{"formula": "amorphous InGaZnO4 (a-InGaZnO4)", "case": "O atom (neighbours Ga at 1.85 Å (which has 4 O), In at 2.21 Å (5 O), In at 2.28 Å (5 O), Zn at 2.40 Å (5 O); 3.46 Å from the defect) at an O vacancy holding two H (charge +1; as one H on metal and a hydroxyl; the missing O was bonded to 1 In and 2 Ga; nearest metals Ga at 2.0 Å, Ga at 2.2 Å, In at 2.3 Å, Zn at 2.9 Å and Zn at 3.0 Å)", "xc": "HSE06 on r2SCAN geometries", "remark": "not checked against measurements; a learned potential made the glass; it may ionize in a larger cell; this form is never the stable one in HSE06", "isotropic hyperfine interaction constant of the ¹⁷O nucleus [MHz]": -84.8, "principal value of A(¹⁷O) with the smallest magnitude [MHz]": -78.6, "intermediate-magnitude ¹⁷O A-tensor principal component [MHz]": -78.9, "largest-magnitude principal value of the ¹⁷O hyperfine tensor [MHz]": -96.9}